Computed values

r²SCAN+D3(BJ)-ATM run on Pd3PtTe4, (10-10)-oriented slab, ~7 Å thick, outermost Te replaced by Se finished: vacuum work function = 5.34 eV
RPBE+D3 run on hcp Cd in P63/mmc, (10-10) surface, 12.7 Å film finished: vacuum work function = 3.80 eV [lab value: Cd (P63/mmc): work function = 4.04 eV (mean of literature values)]
RPBE run on 4H-copper, (0001) surface plane, slab thickness = 10.3 Å finished: vacuum work function = 4.74 eV [lab value: Cu (Fm-3m): work function = 4.65 eV (clean metal electrode)]
rev-vdW-DF2 run on NbWS2Se2 in Cm, 2D sheet, 1-layer (remark: doubtful) finished: vacuum work function = 5.99 eV
PBEsol run on Co2B (dicobalt boride), (101)-oriented slab, ~8 Å thick, outermost B replaced by P finished: vacuum work function = 4.89 eV
WC run on Ti3CN2 in Immm, (001) surface plane, slab thickness = 4.5 Å finished: vacuum work function = 2.93 eV
PBEsol run on umangite (Cu3Se2), (100) surface plane, slab thickness = 9.4 Å finished: vacuum work function = 5.51 eV
RPBE run on Mo (molybdenum), (001) surface plane, slab thickness = 7.8 Å finished: vacuum work function = 3.79 eV [lab value: work function = 4.5 eV (single crystal, (001) face, thermionic emission)]
PBEsol run on FeNiB2, (010)-oriented slab, film thickness ~9 Å, plane indexed on the ordered lattice, Co replacing the outermost Fe atoms finished: vacuum work function = 5.22 eV
PBEsol run on PtPdGeSi in Pmc21, (010) surface plane, slab thickness = 18.3 Å finished: vacuum work function = 4.31 eV
PBEsol run on PtNiGe2 in Pmn21, (100) surface plane, slab thickness = 7.2 Å finished: vacuum work function = 4.76 eV
r2SCAN run on WC-type molybdenum mononitride, (11-20) surface plane, slab thickness = 5.7 Å finished: vacuum work function = 4.43 eV [lab value: MoN (phase not stated): work function = 5.33 eV (capacitor top electrode material)]
HSE06 run on KYF2I2 in R3m, 2D sheet, 3-layer-thick film (remark: doubtful) finished: vacuum work function = 7.15 eV
PBEsol run on SiC in Pmma, (100) surface, 9.0 Å film finished: vacuum work function = 4.30 eV [lab value: SiC (4H, P63mc): work function = 4.5 eV]
PBEsol run on ordered Sc0.5In0.5N in P4/mmm, (110) surface plane, slab thickness = 6.8 Å finished: vacuum work function = 3.90 eV
r2SCAN run on PdAuSn8 in C222, (010) surface plane, slab thickness = 17.3 Å finished: vacuum work function = 4.08 eV